Formula; Symmetry; System; Theory; Theoretical lowest direct bandgap [eV]
BaNCSCl; P21/m, monoclinic; -; GLLB-SC; 6.453
InGaPAs; P3m1; (11-20) surface, 6.1 Å film; HSEsol; 1.874